First-principles data

Calculations on a lanthanum/germanium(111) stack with r2SCAN with HSE06 band edges yield an n-type Schottky barrier of 0.451 eV and a p-type Schottky barrier of 0.201 eV.

Calculations on the Pm-3m potassium tantalate (110)/P42/mnm tin dioxide (100) interface with r2SCAN+rVV10 with HSE06 band edges yield a valence band offset of KTaO3 with respect to SnO2 of 0.410 eV and a conduction band offset of KTaO3 with respect to SnO2 of 0.987 eV.

With r2SCAN+rVV10, we obtain for Fm-3m Yb(100) on P6/mmm AlB2(10-12) an ideal work of separation (W_sep) of 2.84 J/m^2, a minimum interfacial distance of 2.45 Å and a contact potential difference of -2.31 eV.

Calculations on the Pn-3m SiC2N4(100)/P42/mnm germanium dioxide (110) interface with r2SCAN+rVV10 yield an ideal work of separation (W_sep) of 1.35 J/m^2, a minimum interfacial distance of 1.67 Å and an interfacial dipole of 0.574 eV.

Calculations on the Fm-3m platinum(110)/I4/mmm tungsten disilicide (110) interface, lattice match 4 with r2SCAN+rVV10 yield an ideal work of separation (W_sep) of 4.94 J/m^2, a minimum interfacial distance of 2.27 Å and a contact potential difference of 1.14 eV.

Calculations on the F-43m VFeSb(110)/F-43m beryllium telluride (110) interface with r2SCAN+rVV10 with HSE06 band edges yield a valence band offset of VFeSb with respect to BeTe of 0.767 eV and a conduction band offset of VFeSb with respect to BeTe of -0.172 eV.

Calculations on MAB phase Mn2AlB2 [Cmmm] with r2SCAN+rVV10 yield a formation enthalpy of -0.41 eV per atom.

Calculations on the Immm Li2PdO2(001)/R-3m cadmium chloride (0001) interface with r2SCAN+rVV10 yield an ideal work of separation (W_sep) of 0.251 J/m^2, a minimum interfacial distance of 2.75 Å and an interfacial dipole of -0.0511 eV.

With r2SCAN+rVV10, we obtain for the Pnma thorium disulfide (001)/R-3c gallium oxide (0001) interface an ideal work of separation (W_sep) of 1.25 J/m^2, a minimum interfacial distance of 2.21 Å and an interfacial dipole of 0.416 eV.

Calculations on orthorhombic RhNbSb [Pnma] with r2SCAN+rVV10 yield a magnetic moment of 0.00 μ_B/atom.

Calculations on the Fm-3m aluminum(100)/R3c zinc metastannate (11-20) interface with r2SCAN+rVV10 yield a minimum interfacial distance of 1.77 Å and an interfacial dipole of -1.18 eV.

Calculations on the P42/mnm titanium dioxide (100)/Pbcn aluminum tantalate (010) interface with r2SCAN+rVV10 yield an ideal work of separation (W_sep) of 1.02 J/m^2, a minimum interfacial distance of 1.78 Å and an interfacial dipole of 0.773 eV.

Calculations on the AlxGa1−xSb (x = 0.75)–In0.75Al0.25As0.8125Sb0.1875 heterointerface, coherently strained to (001)-oriented GaSb with HSE06 + spin-orbit coupling yield a conduction band offset of In0.75Al0.25As0.8125Sb0.1875 with respect to Al0.75Ga0.25Sb of -1.06 eV, a valence band offset of Al0.75Ga0.25Sb with respect to In0.75Al0.25As0.8125Sb0.1875 of 0.215 eV, a computed band gap of Al0.75Ga0.25Sb of 1.35 eV and a computed band gap of In0.75Al0.25As0.8125Sb0.1875 of 0.510 eV.

Calculations on an amorphous Al0.9Mg0.1O1.05N0.26/gallium nitride gate stack with r2SCAN with hybrid band edges (remark: a learned potential made the glass; this method failed a lab check: barrier for electrons) yield a conduction-edge offset (Al0.9Mg0.1O1.05N0.26 minus GaN) of 2.05 eV.

With r2SCAN+rVV10 with HSE06 band edges, we obtain for the R-3c lanthanum aluminate (11-20)/F-43m copper(I) chloride (110) interface a valence band offset of LaAlO3 with respect to CuCl of -1.97 eV and a conduction band offset of LaAlO3 with respect to CuCl of 0.906 eV.

Calculations on the F-43m gallium arsenide (110)/Cm AlGa3N4(010) [wurtzite (11-20)] interface with r2SCAN+rVV10 with HSE06 band edges yield a valence band offset of GaAs with respect to AlGa3N4 of 1.53 eV and a conduction band offset of GaAs with respect to AlGa3N4 of -0.895 eV.